First-principles data

| Formula | Symmetry | Case | Theory | Remark | Volume [Å^3/atom] |
|---|---|---|---|---|---|
| In$_4$BiSb$_3$ | P$\bar{4}$3m, no. 215 | - | CAM-B3LYP | - | 35.3 |
| Mn8SeTe7 | P3m1 | - | PBEsol | not the ground state | 29.7 |
| Cu$_2$CdSnSSe$_3$ | Cm, no. 8 | - | r2SCAN | - | 23.7 |
| CaScCu$_2$Si$_2$ | P$\bar{3}$m1, no. 164 | - | PBEsol | - | 17.1 |
| WAl$_2$ | Cmcm, no. 63 | - | r2SCAN | - | 15.0 |
| AlGaV$_2$O$_8$ | Cm, no. 8 | - | PBEsol | - | 11.0 |
| TaIrRhZn | I$\bar{4}$m2, no. 119 | -0.75% uniaxial strain parallel to [001] | OFR2 | - | 14.5 |
| Mg$_3$PtCu$_2$ | P4/mmm, no. 123 | - | HSE06 | - | 15.7 |